Compound & Space group & System & Method & Remark & Total spin-up minus spin-down population of the Ga atoms [electrons] & Total spin-up minus spin-down population of the In atoms [electrons] & Total spin-up minus spin-down population of the Li atoms [electrons] & Total spin-up minus spin-down population of the O atoms [electrons] & Total spin-up minus spin-down population of the W atoms [electrons] & Total spin-up minus spin-down population of the Zn atoms [electrons] \\
\hline
InGaZnO4 & P2/m & tungsten-lithium pair (W_In–Li_Zn), Ga and Zn ordered in rows, charge +1, spin 1/2, on the In site with 6 O at a mean 2.19 Å, about C1 symmetry & DFT-HSE06 & sensitive to the k-mesh & 0.01 & 0.03 & 0.00 & 0.19 & 0.77 & 0.00 \\